| Crystal | Symmetry | Method | Result |
|---|---|---|---|
| NiGa | P6/mmm | r2SCAN+rVV10 | energy relative to the most stable decomposition products 11 meV per atom; D(EF) 0.36 per eV per atom |
| Ti₅Ru₄Cu₄ | I4/mmm, No. 139 | r2SCAN | magnetic moment per atom 0.0 μB per atom |